orthorhombic NbV5 (space group Cmmm), -1.5% (001) biaxial strain / r²SCAN / volume: 14 Å³ per atom
Ba2I3Br (space group P-3m1) / GGA-PBEsol (remark: doubtful: two programs disagree under PBEsol) / electron effective mass: 0.40 electron masses
tetragonal MnPt3Ni4 (space group P4/mmm) / LDA (remark: not the ground state; doubtful: the cell isn't fully relaxed) / elastic constant C13: 132.4 GPa / elastic constant C33: 256.2 GPa / elastic constant C44: 149.2 GPa / largest spin moment on one atom: 0.973 μB / magnetocrystalline anisotropy (positive for an easy axis): 0.102 meV/atom / magnetocrystalline anisotropy per volume (positive for an easy axis): 1.353 MJ/m³
triclinic C17H22B10 (space group P-1), at a pressure of 1 GPa / PET-OMAD-S+D3(BJ) (machine-learned potential) / lowest optical phonon at the zone centre (negative if imaginary): 44.29 cm⁻¹